* K2ClBr in R-3m, +2.25% biaxial strain in the (0001) plane, other dimensions held: GGA-PBE min. optical phonon freq. at Γ (imag. as negative) 72.04 1/cm
* Hg5SeTe4 in I4/mmm: PET-OMAD-S (machine-learned potential) min. optical phonon freq. at Γ (imag. as negative) 11.30 1/cm
* rock-salt CaTe in Fm-3m, +2% uniaxial strain along [001]: PET-MAD-S 1.6 (machine-learned potential) min. optical phonon freq. at Γ (imag. as negative) 133.1 1/cm
* CuAu-ordered CuInSe2, at 1.5 GPa: PET-MAD-S 1.6 (machine-learned potential) min. optical phonon freq. at Γ (imag. as negative) 49.82 1/cm
* ordered Ta0.5Nb0.5N in P4/mmm: MACE-MPA-0 (machine-learned potential) min. optical phonon freq. at Γ (imag. as negative) -208.9 1/cm
* 1T-TaS2 in P-3m1, -0.5% uniaxial strain along [1-100]: DFT-LDA min. optical phonon freq. at Γ (imag. as negative) 231.8 1/cm
* NiFeCo in I4mm: MEAM (force field) min. optical phonon freq. at Γ (imag. as negative) 130.3 1/cm
* SnSSe in P-3m1, +0.5% biaxial strain in the (0001) plane: PET-MAD-S 1.6+D3(BJ) (machine-learned potential) min. optical phonon freq. at Γ (imag. as negative) 26.89 1/cm
* Ca3Mg2 in P4/mbm: GGA-PBE min. optical phonon freq. at Γ (imag. as negative) 72.19 1/cm
* Sc2Se2Te in R3m, -1.5% biaxial strain in the (0001) plane, other dimensions held: PBE+D3(BJ) min. optical phonon freq. at Γ (imag. as negative) 65.13 1/cm
* HgS in P63mc, +1.5% biaxial strain in the (0001) plane: WC min. optical phonon freq. at Γ (imag. as negative) 20.36 1/cm
* WVGeSi3 in P4mm: SevenNet-l3i5 (machine-learned potential) min. optical phonon freq. at Γ (imag. as negative) 135.6 1/cm